DFT results

[r²SCAN+U] SrTi4O8 (C2/m): zz component of the Sr electric-field-gradient tensor in its principal axis system = -10.4 ×10²¹ V/m², EFG asymmetry parameter η at the Sr site = 0.27, Sr quadrupolar coupling constant CQ (absolute value) = 76.5 MHz, frequency of the uppermost Sr NQR line = 12.7 MHz
[r²SCAN+U] triclinic CaCuP₂O₇ (P1̄, #2): zz component of the Ca electric-field-gradient tensor in its principal axis system = 2.63 ×10²¹ V/m², EFG asymmetry parameter η at the Ca site = 0.79, Ca quadrupolar coupling constant CQ (absolute value) = 2.59 MHz, frequency of the uppermost Ca NQR line = 0.519 MHz, zz component of the Cu electric-field-gradient tensor in its principal axis system = -18.0 ×10²¹ V/m², EFG asymmetry parameter η at the Cu site = 0.11
[r²SCAN] TaNb2Rh3 (P4/mmm): zz component of the Nb electric-field-gradient tensor in its principal axis system = -1.57 ×10²¹ V/m², EFG asymmetry parameter η at the Nb site = 0.00, Nb quadrupolar coupling constant CQ (absolute value) = 12.1 MHz, frequency of the uppermost Nb NQR line = 2.02 MHz
[r²SCAN] Gd4Cu2O (I4/mmm): zz component of the Cu electric-field-gradient tensor in its principal axis system = 5.74 ×10²¹ V/m², EFG asymmetry parameter η at the Cu site = 0.00, Cu quadrupolar coupling constant CQ (absolute value) = 30.5 MHz, frequency of the uppermost Cu NQR line = 15.3 MHz, zz component of the O electric-field-gradient tensor in its principal axis system = 3.04 ×10²¹ V/m², EFG asymmetry parameter η at the O site = 0.00
[r²SCAN] ZrAlGe (Cmcm): zz component of the Zr electric-field-gradient tensor in its principal axis system = 1.26 ×10²¹ V/m², EFG asymmetry parameter η at the Zr site = 0.81, Zr quadrupolar coupling constant CQ (absolute value) = 5.35 MHz, frequency of the uppermost Zr NQR line = 1.46 MHz, zz component of the Al electric-field-gradient tensor in its principal axis system = -0.17 ×10²¹ V/m², EFG asymmetry parameter η at the Al site = 0.09
[r²SCAN] monoclinic Sc₄Nb₂C₃Bi₃ (C2/c, #15): zz component of the Nb electric-field-gradient tensor in its principal axis system = 7.68 ×10²¹ V/m², EFG asymmetry parameter η at the Nb site = 0.33, Nb quadrupolar coupling constant CQ (absolute value) = 59.4 MHz, frequency of the uppermost Nb NQR line = 9.81 MHz
[r²SCAN] tetragonal Ba₂Sr₂In₂N (I4₁/amd, #141): zz component of the Ba electric-field-gradient tensor in its principal axis system = -8.71 ×10²¹ V/m², EFG asymmetry parameter η at the Ba site = 0.88, Ba quadrupolar coupling constant CQ (absolute value) = 49.7 MHz, frequency of the uppermost Ba NQR line = 27.9 MHz, zz component of the Sr electric-field-gradient tensor in its principal axis system = -16.9 ×10²¹ V/m², EFG asymmetry parameter η at the Sr site = 0.13
[r²SCAN+U+rVV10] monoclinic FeO₃ (C2/m, #12): zz component of the Fe electric-field-gradient tensor in its principal axis system = 8.61 ×10²¹ V/m², EFG asymmetry parameter η at the Fe site = 0.71
[r²SCAN+U] orthorhombic Y₂VO₅ (P2₁2₁2₁, #19): zz component of the V electric-field-gradient tensor in its principal axis system = 7.61 ×10²¹ V/m², EFG asymmetry parameter η at the V site = 0.55, V quadrupolar coupling constant CQ (absolute value) = 9.57 MHz, frequency of the uppermost V NQR line = 1.99 MHz
[r²SCAN] tetragonal ScNiRuP₂ (I4̄m2, #119): zz component of the Sc electric-field-gradient tensor in its principal axis system = -0.89 ×10²¹ V/m², EFG asymmetry parameter η at the Sc site = 0.00, Sc quadrupolar coupling constant CQ (absolute value) = 4.74 MHz, frequency of the uppermost Sc NQR line = 1.02 MHz, zz component of the Ni electric-field-gradient tensor in its principal axis system = -0.13 ×10²¹ V/m², EFG asymmetry parameter η at the Ni site = 0.00
[r²SCAN+rVV10] rhombohedral Eu₂PBr (R3̄m, #166): zz component of the Br electric-field-gradient tensor in its principal axis system = -2.08 ×10²¹ V/m², EFG asymmetry parameter η at the Br site = 0.00, Br quadrupolar coupling constant CQ (absolute value) = 15.5 MHz, frequency of the uppermost Br NQR line = 7.76 MHz
[r²SCAN+rVV10] MgHg3Cl8 (R-3m): zz component of the Mg electric-field-gradient tensor in its principal axis system = 0.184 ×10²¹ V/m², EFG asymmetry parameter η at the Mg site = 0.00, Mg quadrupolar coupling constant CQ (absolute value) = 0.887 MHz, frequency of the uppermost Mg NQR line = 0.266 MHz
[r²SCAN+rVV10] monoclinic CdBiSb (C2/m, #12): zz component of the Sb electric-field-gradient tensor in its principal axis system = 3.51 ×10²¹ V/m², EFG asymmetry parameter η at the Sb site = 0.92, Sb quadrupolar coupling constant CQ (absolute value) = 46.1 MHz, frequency of the uppermost Sb NQR line = 12.4 MHz
[r²SCAN] hexagonal YZr₂Ga₆ (P6/mmm, #191): zz component of the Ga electric-field-gradient tensor in its principal axis system = -1.14 ×10²¹ V/m², EFG asymmetry parameter η at the Ga site = 0.61, Ga quadrupolar coupling constant CQ (absolute value) = 4.70 MHz, frequency of the uppermost Ga NQR line = 2.49 MHz
[r²SCAN] monoclinic Y₂Pd₃Au₂ (C2/m, #12): zz component of the Y electric-field-gradient tensor in its principal axis system = 1.99 ×10²¹ V/m², EFG asymmetry parameter η at the Y site = 0.53
[r²SCAN] orthorhombic YbAuIn₂ (Cmcm, #63): zz component of the In electric-field-gradient tensor in its principal axis system = 5.15 ×10²¹ V/m², EFG asymmetry parameter η at the In site = 0.29, In quadrupolar coupling constant CQ (absolute value) = 96.2 MHz, frequency of the uppermost In NQR line = 15.9 MHz